First-principles data

the reactant complex of the gas-phase protolysis Al(CH3)(OH)Cl + H2O → Al(OH)2Cl + CH4 (singlet) was studied in ωB97M-V//ωB97X-D3(BJ) (remark: not checked against measurements), where its enthalpy change from the free reactants at 298 K equals -87.7 kJ/mol.